{"compound": "RbCl3", "space_group": "#166", "method": "DFT (PBEsol)", "elastic stiffness coefficient c11 [GPa]": 11.04, "elastic stiffness coefficient c12 [GPa]": 8.43, "elastic stiffness coefficient c13 [GPa]": 8.13, "elastic stiffness coefficient c33 [GPa]": 15.19, "elastic stiffness coefficient c44 [GPa]": -0.14}
{"compound": "In5GaP4Sb2", "space_group": "Cm", "system": "+1.6% biaxial strain in the (001) plane", "method": "DFT (r2SCAN)", "E_strain [meV per atom]": 4.311, "mean in-plane stress σ∥ (positive = tensile) [GPa]": 1.566}
{"compound": "NiPt2Ti3Si3", "space_group": "#156", "system": "uniaxially strained by +2% along [11-20], zero transverse strain", "method": "PET-OMat-S (machine-learned potential)", "E_strain [meV per atom]": 5.177, "uniaxial stress (tension positive) [GPa]": 5.053}
{"compound": "AsSe", "space_group": "#14", "system": "P = 4 GPa", "method": "rev-vdW-DF2", "CBM effective mass [m0]": 0.33}
{"compound": "GaNiF6", "space_group": "#148", "system": "spin-paired calculation", "method": "DFT (PBEsol)", "V/N [A^3/atom]": 11.3}
{"compound": "wurtzite ZnTe", "space_group": "#186", "system": "+1.5% isotropic strain within the (11-20) plane", "method": "CHGNet 0.3.0 (machine-learned potential)", "E_strain [meV per atom]": 1.778, "mean in-plane stress σ∥ (positive = tensile) [GPa]": 0.660}
{"compound": "Lu6Cu2ZnAg3", "space_group": "I4mm", "method": "hybrid DFT (HSE06)", "electronic density of states near the Fermi level (within about 0.4 eV) [states/eV per atom]": 0.511}
{"compound": "Cr3B4", "space_group": "#71", "system": "P = 8 GPa", "method": "DFT (r2SCAN)", "electronic density of states near the Fermi level (within about 0.2 eV) [states/eV per atom]": 0.578}